Computed values

1. amorphous Al2O3 with 7.2 OH/nm², reaction O-[C4H12NSi]* + WCl5 → O-WCl4* + [C4H12NSi]Cl at a full inhibitor layer of bis(dimethylamino)dimethylsilane (bound by SiMe2(NMe2)2 + H* → SiC4H12N* + C2H7N; 1.8 per nm²), less one molecule per cell,, 1.11 nm² cell, gas at 10 Pa: transition-state theory on r2SCAN+rVV10 (remark: not checked against measurements; an unconfirmed saddle; one patch of a glass that a learned potential made; other bonds change too; the slab has a lower form; with estimated vibrations) log10 of the net turnover frequency in s⁻¹ at 250 °C, neglecting competing reactions 3.1, log10 of the net turnover frequency in s⁻¹ at 400 °C, neglecting competing reactions 3.9, log10 of the net turnover frequency in s⁻¹ at 550 °C, neglecting competing reactions 3.4
2. amorphous HfO2 with 6.7 OH/nm², reaction Hf(NMe2)4 → HfC8H24N4(H)* (in which the surface's O-H bond parts, with what it took from the surface in brackets; Hf(NMe2)4 = tetrakis(dimethylamido)hafnium) at a full inhibitor layer of 3-hexyne (bound by hexyne + H* → C6H11*; 2.5 per nm²), less one molecule per cell,, 1.19 nm² cell, gas at 10 Pa: transition-state theory on r2SCAN+rVV10 (remark: not checked against measurements; an unconfirmed saddle; one patch of a glass that a learned potential made; the product can fall back, so it assumes a further step that takes 1 s; with estimated vibrations) log10 of the net turnover frequency in s⁻¹ at 150 °C, neglecting competing reactions -2.7, log10 of the net turnover frequency in s⁻¹ at 250 °C, neglecting competing reactions -6.2, log10 of the net turnover frequency in s⁻¹ at 350 °C, neglecting competing reactions -8.5